With DFT (r2SCAN), we obtain for rhombohedral Lu2TeS in R-3m, no. 166 an average DOS within approximately ±0.2 eV of the Fermi level of 0.321 states/eV per atom and an average band velocity magnitude at E_F of 3.890 10⁵ m/s. With DFT (r2SCAN), we obtain for tetragonal Ag3Cu4 in I4/mmm, no. 139 an average DOS within approximately ±0.2 eV of the Fermi level of 0.291 states/eV per atom.